[DFT-r2SCAN] Al1 Ir1 (Pm-3m, no. 221), Ti_Ir: partial charge on titanium from Bader analysis = 0.78 e, μ(Ti) = 1.57 Bohr magnetons, defect relaxation volume = 3.6 Å³, closest Ti-Al contact = 2.62 angstrom, closest Ti-Ir contact = 3.00 angstrom